Simulation summary

clean (110)-oriented RuAl surface, surface Ru atom (bonded to 6 Al and 4 Ru, and to C of the adsorbate; 0.1 Å above the adsorbate-free surface's top heavy atom; one of 2 alike) beside reacted Cr(CO)6 (split into C5CrO5 (on Al and Ru) and CO (on Al and Ru)), at a coverage of 1.00/nm² / RPBE ΔSCF on r2SCAN+rVV10 geometries (remark: its lab check passed, but had no case like this; its calibration, in a metal, may not carry over; other products may be lower) / Ru 3d5/2 core-level binding energy (CLBE, Fermi-level reference, aligned to one measured peak): 278.74 eV
Ru(0001) slab with an ordered (2×2) overlayer of O adatoms in threefold hcp positions (¼ monolayer), surface Ru atom (bonded to 9 Ru, and to O of the adsorbate; 1.2 Å below the adsorbate-free surface's top heavy atom; one of 2 alike) beside intact adsorbed Hf(OMe)4, at a coverage of 0.99/nm² / r2SCAN ΔSCF on r2SCAN+rVV10 geometries (remark: its lab check passed, but had no case like this) / Ru 3d5/2 core-level binding energy (CLBE, Fermi-level reference, aligned to one measured peak): 279.77 eV / ΔBE(Ru 3d5/2) vs. the substrate peak: -0.23 eV / initial-state Ru 3d5/2 chemical shift referenced to the substrate signal: -0.17 eV / ΔBE_final(Ru 3d5/2) vs. substrate peak: -0.06 eV